{"formula": "amorphous oxide of Ga and Zn in the atomic ratio 5:1", "case": "O atom (bonded to 2 Ga and 1 Zn; 3.03 Å from the defect) at interstitial H (charge -1; as H on metal; nearest metals Zn at 1.7 Å, Ga at 1.7 Å, Zn at 2.8 Å, Ga at 3.1 Å and Ga at 3.1 Å)", "xc": "r2SCAN", "remark": "such values missed their lab check; a learned potential made the glass; usually not the lowest form at this charge; the sign means little, as η is near 1", "¹⁷O NMR quadrupolar coupling parameter C_Q [MHz]": 5.04, "electric field gradient asymmetry parameter": 1}
{"formula": "monoclinic HfO₂", "case": "Irᵢ, defect charge +2, electron spin 1/2, point symmetry close to C_i", "xc": "DD-PBE0 on HSE06 geometries", "integrated spin density summed over all Hf sites [electrons]": 0.00, "integrated spin density summed over all Ir sites [electrons]": 0.77, "integrated spin density summed over all O sites [electrons]": 0.23}
{"formula": "amorphous SiO₂ with free surface OH in reconstructed form, with HF added at 5.5 per nm²", "case": "recoil ejection of OSiF2(OH) from the surface, 14.4 eV of recoil energy imparted along the outward normal to the entire OSiF₂(OH) moiety, attached via 1 O–Si bond with its O lying 2.54 Å beneath the topmost atom, 1.45 nm² simulation cell, 0 K, single run", "xc": "r2SCAN molecular dynamics", "remark": "a learned potential made the glass", "net spin moment inside the atomic spheres of the OSiF₂(OH) at 134.36 fs [Bohr magnetons]": 0.65, "net spin moment inside the atomic spheres of the OSiF₂(OH) at 166.43 fs [Bohr magnetons]": 0.15, "net spin moment inside the atomic spheres of the OSiF₂(OH) at 203.07 fs [Bohr magnetons]": 0.58}
{"formula": "monoclinic ZrO₂", "sg": "P2₁/c", "case": "Ta_Zr-V_O, charge 0, spin 1/2, on the O site with 4 Zr at a mean 2.21 Å, about C1 symmetry, nucleus: Ta with 6 O at 2.03 to 2.22 Å, part of the defect and with the most spin", "xc": "r2SCAN on HSE06 geometries", "remark": "transition-metal guests' couplings missed their lab check; the orbital term is left out, and may be large; the isotropic part lacks core polarization; in a test radical the isotropic part was over 25% off the all-electron value", "axial component b of the ¹⁸¹Ta hyperfine tensor (A∥ = A_iso + 2b) [MHz]": -42.6}